Crystal  Space group  Case  Theory  Remark  Only stable charge [e]
Al$_{8}$SbAs$_{7}$  F$\bar{4}$3m  Er on the Al site (Er$_{Al}$), ordered alloy, 16e site, CN = 4 (As), mean bond 2.48 Å  DD-RSH-CAM  -  0.00
Al$_{3}$YN$_{4}$  Cm  Gd on the Al site (Gd$_{Al}$), ordered alloy, Wyckoff position 2a, coordinated by 4 N at an average distance of 1.96 Å  r²SCAN with HSE06 band edges  -  0.00
rhombohedral Bi$_{2}$Se$_{3}$  R$\bar{3}$m  Cr on the Bi site (Cr$_{Bi}$)  HSE06  this method missed its lab check  0.00